Calculated properties

At the DFT-LDA level, ordered Ga₀.₅Al₀.₅N (Pmn2₁) (+0.8% (001) biaxial strain) shows an effective mass of electrons of 0.25 m0.

At the GGA-PBEsol level, ordered GaP₀.₄As₀.₆ (R3m) (uniaxially strained by +1.5% along [112̄0]) shows an effective mass of electrons of 0.06 m0.

According to GGA-PBEsol, CuAlSSe (Cc) has an effective mass of electrons of 0.16 m0.

According to GGA-PBE, PbAl₂ZrO₆ (I4̄2m) has an effective mass of electrons of 0.99 m0.

According to GGA-PBE, PtP₂SnSe₆ (C2) (uniaxial ε_[001] = +1%, ε_⊥ = 0) has an effective mass of electrons of 0.55 m0.

According to GGA-PBEsol, β-tridymite SiO2 (P63/mmc) (+2.4% biaxial strain in the (0001) plane, other dimensions held) has an effective mass of electrons of 0.56 m0. When SiO2 (amorphous) is measured, the electron mass is 0.5 m_e (film, tunnelling effective mass, thermally grown thin oxide, Fowler-Nordheim tunnelling).

At the GGA-PBEsol level, Pb₂ZrSnSe₆ (Cm) (+2.25% shear, axes [100] and [010]) shows an effective mass of electrons of 0.52 m0.

At the GLLB-SC level, ordered Ta₀.₅Nb₀.₅VO₅ (Pm) (remark: doubtful) shows an effective mass of electrons of 1.87 m0.

According to GGA-PBEsol, ordered Na₀.₅Li₀.₅GaSe₂ (C222₁) (uniaxial ε_[010] = +1.5%, ε_⊥ = 0) has an effective mass of electrons of 0.24 m0.

According to RPBE, ordered Ba₀.₅Ca₀.₅TiO₃ (P4/mmm) (+1.8% shear, axes [110] and [001]) has an effective mass of electrons of 0.59 m0.

According to GGA-PBEsol, NaReO4 (I41/a) (+3.6% biaxial strain in the (001) plane) (remark: doubtful) has an effective mass of electrons of 4.12 m0.

At the r²SCAN level, HfNiGe (F4̄3m) shows an effective mass of electrons of 0.65 m0.

At the rev-vdW-DF2 level, WMo3Te8 (Pmm2) (-1% uniaxial strain along [001]) (remark: doubtful) shows an effective mass of electrons of 0.48 m0.

According to PBE+D3(BJ), AgP₂SbSe₆ (C2) (remark: doubtful) has an effective mass of electrons of 0.51 m0.

At the LAK level, a sheet of hafnium oxide (HfO₂) (remark: doubtful) shows an effective mass of electrons of 1.69 m0.

At the r²SCAN level, lanthanum yttrium oxide (LaYO₃) (P3m1) (+3% (101̄0) biaxial strain) shows an effective mass of electrons of 1.03 m0.